Simulation summary

When the Fe-for-Ti substitution complexed with V_O at a tetragonal BaTiO3 180° DW (wall plane (100)) (SrTiO3 epitaxial constraint on a and b, wall area per complex 65 Å², charge state +1, constituents at (0.5, 0.5, 0.5) and (0.5, 0.5, 0) in the nonpolar reference structure, wall forced to stay flat as it advances) is calculated with LDA on r2SCAN+rVV10 geometries (remark: not checked against measurements; the defect partly reverses its neighbours; uncorrected for its images' field, which can attract the wall; may not be converged with the cell's length), the energy barrier for the domain wall to step through the defect in the easier direction is 0.167 eV, the domain-wall step barrier through the defect, harder direction is 0.169 eV, the overall activation energy for the domain wall to cross the defect, easier direction is 0.380 eV and the overall activation energy for the domain wall to cross the defect, harder direction is 0.406 eV. When gaseous RuBr2(CO)2 (name: dibromodicarbonylruthenium) is calculated with ωB97M-V//ωB97X-D3(BJ), the Br 4p AO contribution to the ionized MO (vertical ionization) is 63 %, the Ru 4d AO contribution to the ionized MO (vertical ionization) is 33 % and the root-mean-square (RMS) radius of the orbital from which the electron is removed in vertical ionization is 2.3 Å. When a C atom (bonded to 3 H and N; one of 2 alike) of intact adsorbed SiMe3(NMe2) on bare W(110) surface (coverage 0.88 × 10¹⁴ cm⁻²) is calculated with RPBE ΔSCF on r2SCAN+rVV10 geometries (remark: not checked against measurements), the C 1s binding energy plus the adsorbate-free surface's work function, minus the 1s binding energy of C bonded to 3 H and one N in gas-phase Me3SiNMe2 is -0.71 eV. We ran DD-PBE0 on HSE06 geometries on interstitial Fe in alpha-quartz SiO2 (P3221) (charge +1, spin 3/2, about C2 symmetry, nucleus: Si with 4 O at 1.59 to 1.64 Å, 2.73 Å from the atom with the most spin) and found that its N↑ − N↓ in the atom's Voronoi cell is -0.001 electrons. We ran LAK on r2SCAN geometries on a Ga atom (bonded to 4 O at 1.82 to 1.89 Å) (the lower in coupling of 2 such) in a-InGaZnO4 at a low density of 5.53 g/cm³ (quenched sample no. 6, free of defects) (remark: such values missed their lab check; a learned potential made the glass; the sign means little, as η is near 1) and found that its ⁷¹Ga QCC (C_Q) is 13.9 MHz. We ran RPBE//rev-vdW-DF2 on the reaction AlCl2* + CuI* → AlCl2I* + Cu* on Al-terminated θ-CuAl2(001) (remark: this method puts whole depositions too far uphill; the surface itself rearranges) and found that its reaction energy for separately adsorbed reactants and products is 0.29 eV. We ran rev-vdW-DF2//r2SCAN+rVV10 on the reaction Cl* + AsH3 → AsH2* + HCl on Si(100)-(2×1):Cl with one Cl per dimer atom (1.18 nm² supercell) (remark: r2SCAN+rVV10 missed its lab check on barriers) and found that its ΔE‡ (from the adsorbed state) is 1.11 eV and its TS energy relative to separated reactants is 0.97 eV. When Al(CH3)3 + Si2H6 → AlH(CH3)2 + CH3SiH2SiH3 (gas-phase ligand exchange) is calculated with transition-state theory with Eckart tunneling on ωB97M-V//ωB97X-D3(BJ) (remark: not checked against measurements), the common logarithm of the limiting high-pressure reaction probability per collision at 100 °C is -18.2, the common logarithm of the limiting high-pressure reaction probability per collision at 200 °C is -15.5, the common logarithm of the limiting high-pressure reaction probability per collision at 300 °C is -13.7 and the common logarithm of the limiting high-pressure reaction probability per collision at 400 °C is -12.5. When gaseous GaMe(OMe)2⁻ (doublet, anion of: dimethoxo(methyl)gallium) is calculated with ωB97X-D3(BJ), the stockholder (Hirshfeld) charge on Ga is 0.20 e, the sum of Hirshfeld atomic charges over the CH3 ligand is -0.30 e, the Hirshfeld charge on each methoxy ligand is -0.46 e, the Ga Hirshfeld spin population is 0.69, the Hirshfeld spin population on the methyl ligand is 0.12 and the Hirshfeld spin population per methoxide ligand is 0.1. We ran LAK on orthorhombic YPtSi (No. 62) (r2SCAN-optimized geometry with lattice parameters b < a < c) and found that its resistivity–mean free path product for transport along a, constant-λ approximation is 23.4 ×10⁻¹⁶ Ω m², its (ρ₀λ)_b, constant mean free path is 10.8 ×10⁻¹⁶ Ω m², its c-axis ρ₀λ figure of merit in the constant-mean-free-path approximation is 22.2 ×10⁻¹⁶ Ω m² and its resistivity scaling figure of merit ρλ (constant-λ approximation, from orientation-averaged σ) is 16.7 ×10⁻¹⁶ Ω m². When the reaction Al(CH3CH(CH2)CH3)2(EtCp)* → Al(CH3CH(CH2)CH3)(EtCp)* + CH3CH(CH2)CH3* on Al/Co-terminated CoAl(110) is calculated with rev-vdW-DF2 (remark: this method missed its lab check; the program warned about an electronic state), the transition-state energy relative to the adsorbed reactant is 0.24 eV and the transition-state energy relative to the gas-phase reactant is -2.83 eV. When an Al-site vacancy (VAl) in wurtzite AlN (charge -2, spin 1/2, about Cs symmetry, nucleus: Al with 4 N at 1.87 to 1.90 Å, 1.87 Å from the atom with the most spin, mean of 2 alike) is calculated with HSE06 hybrid DFT (remark: the isotropic part lacks core polarization), the a_iso(²⁷Al) is -29.3 MHz and the ²⁷Al anisotropic hyperfine constant b (A∥ = a + 2b) is 1.19 MHz. We ran r2SCAN meta-GGA on an In atom (with a share of the trapped electrons; neighbours O at 2.12, 2.13 and 2.28 Å; nearest metal Zn at 2.59 Å; 2.67 Å from the defect) at interstitial H (charge -1; as a hydroxyl; nearest metals In at 2.6 Å, Zn at 2.6 Å, In at 2.7 Å, Zn at 2.7 Å and In at 2.8 Å) in amorphous phase of In-Ga-Zn-O with 5:1:6 cation stoichiometry (remark: such values missed their lab check, which had only other elements; a learned potential made the glass; the structure isn't a minimum in HSE06; it may ionize in a larger cell; metals trap two of the electrons, and in HSE06 such forms are almost never as stable as charge +1) and found that its ¹¹⁵In NQCC (C_Q) is -326 MHz and its quadrupolar asymmetry parameter ηQ is 0.79. When the reaction Mo(CH2CHCH2)Cp(CO)2* → MoCp(CO)2* + CH2CHCH2* on Mo(110) precovered with 4.6 H per nm² (surface cell area 1.75 nm²) is calculated with harmonic transition-state theory on RPBE//rev-vdW-DF2 (remark: only an estimate, as no saddle converged; may be too fast, as any rise to the separated fragments isn't counted), the log10 of the reactive sticking coefficient at 300 °C, neglecting site blocking by the layer is 0.0. We ran B2GP-PLYP-D3(BJ)//ωB97X-D3(BJ) on the gas-phase dissociation AsH2(NEtMe) → AsH2 + NEtMe (remark: not checked against measurements) and found that its dissociation energy at 0 K is 2.24 eV. When the reaction O-H* + hexyne → O-(hexyne·H)* (hexyne = 3-hexyne) on amorphous TiO2 film surface with an areal OH density of 4.1/nm² (10 Pa gas pressure, 1.46 nm² cell) is calculated with transition-state theory on ωB97M-V//r2SCAN+rVV10 (remark: r2SCAN+rVV10 missed its lab check on sticking probabilities; one patch of a glass that a learned potential made; the product can fall back, so it assumes a further step that takes 1 s; the saddle may be that of another motion), the log10 of the net rate per site in s⁻¹ at 150 °C, for this reaction in the absence of competing ones is -4.7, the log10 of the net rate per site in s⁻¹ at 250 °C, for this reaction in the absence of competing ones is -4.5, the log10 of the net rate per site in s⁻¹ at 350 °C, for this reaction in the absence of competing ones is -6.0 and the log10 of the net rate per site in s⁻¹ at 450 °C, for this reaction in the absence of competing ones is -7.3. We ran HSE06 on r2SCAN geometries on an extra Sb atom in organosilicate glass (SiCOH) whose bridges are one-quarter CH2 (q = +3, EF = Eg/2 above the VBM, average of the lowest-energy sites of all cells) (remark: not checked against measurements; the glass is a bond-switching model) and found that its E_sol vs. isolated Sb atom is 6.50 eV. When a Si atom (bonded to 3 O at 1.62 to 1.66 Å and 1 Si at 2.50 Å; 1.5 Å from the defect's centre; 2.6 Å into the amorphous SiO2 from the interface) at an O vacancy (charge 0; 3.0 Å into the amorphous SiO2 from the interface) in a stack of amorphous SiO2 on an amorphous InGaZnO4 substrate is calculated with r2SCAN ΔSCF on HSE06 geometries (remark: atoms' shifts narrowly missed their lab check; one small model of the interface; the frozen core made Si's shifts 12% too large in test molecules), the Si 2p core-level shift relative to the same atom in the defect-free structure is -0.78 eV. When an O atom (in C2H5O3Zn; bonded to O and Zn) of the adsorbed product of the step O-ZnEt* + O3 → O-Zn(OOOEt)* (earlier: ZnEt2 binds at O-H and loses Et as C2H6) on (0001) face of wurtzite-structure ZnO after hydroxylation, carrying 5.6 OH bridges per nm² (coverage 0.92 × 10¹⁴ cm⁻²) is calculated with PBEsol ΔSCF on r2SCAN+rVV10 geometries (remark: its lab check passed, but had no case like this; the slab has an unscreened polarization field; the slab's own field lowers the top's lines by roughly 0.2 eV against the substrate's; the product may have lower forms), the O 1s core ionization energy (relative to the vacuum level of the surface with no adsorbate, calibrated using one experimental peak) is 535.18 eV and the O 1s chemical shift referenced to the substrate's own O 1s line is 1.65 eV. We ran TASK on r2SCAN geometries on InGaZnO4 (R3m) with Si on 6.25% of the Zn sites (7.7×10²⁰ cm⁻³) (crystal with Ga and Zn in separate layers, periodic array of neutral dopants, at the undoped r2SCAN lattice, site symmetry m, no spin-orbit coupling) (remark: not checked against measurements) and found that its number of conduction electrons per impurity atom is 2. When rutile IrO2 (DFT-r2SCAN optimised crystal structure) is calculated with HSE06 + Boltzmann transport with a constant relaxation time (remark: the same calculation in r2SCAN missed its lab check on Hall coefficients for a constant mean free path), the ordinary Hall coefficient for B ∥ a and ωcτ ≪ 1 at 295 K (RH < 0 for electrons) is 2.46 ×10⁻¹⁰ m³/C, the low-field ordinary Hall coefficient RH at 295 K for B ∥ c is -0.801 ×10⁻¹⁰ m³/C and the orientationally averaged weak-field ordinary Hall coefficient at 295 K is 1.37 ×10⁻¹⁰ m³/C. When cleavage of the BiBr–Br bond in gas-phase BiBr2 is calculated with B2GP-PLYP-D3(BJ)//ωB97X-D3(BJ) (remark: not checked against measurements), the dissociation energy at 0 K is 2.27 eV. We ran TASK on r2SCAN+rVV10 geometries on a capacitor stack at 0 V (film: wurtzite AlN (0001), both electrodes: Hf (0001)) (8 cation planes thick, hcp Hf strained to fit the film, single domain) (remark: not checked against measurements; an interface reacted) and found that its out-of-plane internal field E_int in the film (positive if parallel to the polarization) is 2.5 MV/cm. When monoclinic HfO2 (P21/c) alloyed with Si at 6.25% of the metal sites (Hf30Si2O64 SQS supercell, one configuration, matched to the polar phase's (001) plane at -3% biaxial strain, own lowest-energy orientation) is calculated with r2SCAN+rVV10, the ECN(Si) is 5.5, the average bond distance of Si to its bonded neighbors is 1.814 Å, the ECN(Hf) is 6.4, the average bond distance of Hf to its bonded neighbors is 2.097 Å, the ECN(O) is 3.2 and the average bond distance of O to its bonded neighbors is 2.067 Å. We ran PBE0-D3(BJ)//ωB97X-D3(BJ) on gaseous B(CO)⁻ (triplet, anion of: carbonylboron) (remark: the singlet is spin-contaminated, so the true gap is probably about twice this) and found that its S–T gap E_singlet − E_triplet (without ZPVE) is 0.23 eV. We ran r2SCAN+rVV10 on the band of the O-H stretch of hydrogen-bonded OH bonded to two Al (2 modes per cell) at the reacting site before the step O-H* + HfI4 → O-HfI3* + HI on hydroxylated α-Al2O3(0001) slab bearing 15.3 bridging OH per square nanometer of surface (cell area 1.4 nm²) (remark: not checked against measurements) and found that its infrared intensity I⊥ (per cell, field perpendicular to the surface plane) is 0.6 km/mol. When a regular As-As bond with added 2 H near the interface of Al2O3 on As-terminated In0.5Ga0.5As(001) (1.2 Å into the In0.5Ga0.5As from its upper (001) interface with Al2O3, arsenic-terminated (interface 1)) is calculated with HSE06 hybrid DFT (remark: one site in one model; includes a wider rearrangement of the stack; this method missed its lab check), the thermodynamic charge transition level ε(+2/0) referenced to the In0.5Ga0.5As valence band maximum is 0.38 eV. We ran ωB97M-V//ωB97X-D3(BJ) on the gas-phase dissociative ionization e⁻ + SiH3(hmds) → SiH3 + hmds⁺ (rearranged) + 2 e⁻ (hmds: bis(trimethylsilyl)amido) (remark: not checked against measurements) and found that its thermochemical threshold at 0 K is 10.19 eV. We ran LAK + Boltzmann transport with a constant mean free path on hexagonal BaSn3 (No. 194) (DFT-r2SCAN optimised crystal structure) (remark: the same calculation in r2SCAN missed its lab check; so anisotropic that a polycrystal's value can lie far from the mean) and found that its effective carrier density derived from the magnitude of the averaged Hall coefficient at 295 K is 1.19 ×10²² cm⁻³. When Hf in place of one Ni atom 4.0 Å below the Ni/Si-terminated NiSi(111) surface (axes b < a < c) is calculated with r2SCAN+rVV10 on rescaled rev-vdW-DF2 geometries (remark: the same calculation in rev-vdW-DF2 missed its lab check on pure metals; metastable, as a structure with a displaced host atom lies lower), the substitution energy of Hf for Ni relative to solid Hf and ferromagnetic bulk Ni is 2.13 eV. When the gas-phase reaction TiCp(OMe)3 + H2 → TiH(OMe)3 + CpH is calculated with transition-state theory on ωB97M-V//PBE0-D3(BJ) (remark: not checked against measurements), the log10 k_eff (s⁻¹) per molecule at 100 Pa co-reactant pressure and 200 °C is -18.1, the log10 k_eff (s⁻¹) per molecule at 100 Pa co-reactant pressure and 300 °C is -14.2 and the log10 k_eff (s⁻¹) per molecule at 100 Pa co-reactant pressure and 400 °C is -11.5. We ran r2SCAN with HSE06 band edges on substitutional Ir on the Si site (IrSi) in β-Si3N4 (under the most favourable growth conditions for the dopant, Δμ_Ir = -0.06 eV and Δμ_Si = -1.6 eV relative to the elemental phases) (remark: an unsure finite-size correction; not checked against measurements) and found that its formation energy E_f of the defect with charge -3 for a Fermi level at the top of the valence band is 17.11 eV, its formation energy E_f of the defect with charge -4 for a Fermi level at the top of the valence band is 21.40 eV and its formation energy E_f of the defect with charge -5 for a Fermi level at the top of the valence band is 26.74 eV.